Computed values

r2SCAN+rVV10 predicts that the etch step (*O)3SiF + CH2F2(g) → (*O)2SiF2 + *OCH2F (CH2F2 breaking the Si-O back bond) on noncrystalline SiO2 surface with 4.1 OH per 100 Å² (Si center, neighbors before reaction F (1.58 Å), O (1.60 Å), O (1.61 Å) and O (1.63 Å), scission of the 1.63 Å bond, 1.45 nm² cell) (remark: one patch of a glass that a learned potential made; one site of one small amorphous model; the reference surface relaxed to a lower form; the surface is metastable, as it has a lower form) has a highest occupied level of the slab (before the step, relative to vacuum) of -8.31 eV, a lowest unoccupied level of the slab (before the step, relative to vacuum) of -2.09 eV and a change in the cell's outward dipole (at the transition state, from the surface before the step) of -0.27 e Å. RPBE ΔSCF on r2SCAN+rVV10 geometries predicts that a C atom (in C12H29N3Ta; bonded to N and 3 C) of reacted Ta(NtBu)(NEt2)3 (split into C12H29N3Ta (on Si and Ti) and C4H10N (on Si and Ti)) on clean C54-TiSi2(001) (surface coverage 0.64 nm⁻²) (remark: its lab check passed, but had no case like this; the thin slab distorts; the surface is metastable, as it has a lower form; other products may be lower) has a core-level C 1s binding energy (from the Fermi level, calibrated to one measured line) of 286.26 eV. PBEsol ΔSCF on r2SCAN geometries predicts that a defect pair of substitutional C on the O site and H in an interstitial position in HfZrO4 (No. 7) (polar orthorhombic phase, Hf and Zr in alternate (001) planes, charge +3, on the O site with 2 Zr at 2.04 to 2.16 Å and 1 Hf at 2.13 Å, atom: Zr with 6 O at 2.01 to 2.28 Å, 1 H at 2.42 Å and 1 C at 2.54 Å, 2.3 Å from the defect) (remark: such values missed their lab check, which had only other elements) has a core-level Zr 3d binding-energy shift (relative to the perfect crystal) of 0.82 eV. RPBE//rev-vdW-DF2 predicts that Ti(CH2) adsorbed on Al-terminated Al3Ti(110) (remark: the same calculation in rev-vdW-DF2 missed its lab check; the program warned about an electronic state) has a formation energy (against Ti(s), CH4(g) and H2(g)) of 1.31 eV. r2SCAN+rVV10 predicts that the reaction Cl* + SiMe3* → SiMe3Cl (ligand's removal by a reducing agent's fragment; following SiMe3Cl → SiMe3* + Cl*; the grafted Si is bonded to three W of the surface) on adsorbate-free W(110) (1.13 nm² surface cell) (remark: not checked against measurements) has a reaction energy (to the separated products) of 2.62 eV, a reaction energy (to the adsorbed products, before desorption) of 1.91 eV and a desorption energy of the gaseous product of 0.71 eV. r2SCAN with semicore states predicts that an O atom (bonded to 1 In, 2 Ga and 1 Zn at 1.85 to 2.33 Å) in amorphous InGaZnO_x (In/Ga/Zn molar ratio 2/2/1) (melt-quench model no. 1, without defects) (remark: such values missed their lab check; a learned potential made the glass) has a quadrupole coupling C_Q of ¹⁷O of 3.82 MHz. HSE06 on r2SCAN geometries gives interstitial Fe in amorphous SiO2 (q = +1, midgap Fermi level, mean over the most stable site in each supercell) (remark: not checked against measurements; a learned potential made the glass) a solution energy (against a free Fe atom) of -1.52 eV. RPBE ΔSCF on r2SCAN+rVV10 geometries predicts that a Cl atom (bonded to Al, and to Si of the surface) of intact adsorbed AlMe2Cl on bare NiSi(010), in the setting Pnma, whose b is the shortest axis (coverage 0.89 per nm²) (remark: not checked against measurements; the thin slab distorts; the surface is metastable, as it has a lower form; at best metastable, as a reacted form is lower) has a core-level Cl 2p3/2 binding-energy shift (relative to Cl bonded to Al in gaseous AlMe2Cl, after adding the adsorbate-free surface's work function) of -1.37 eV.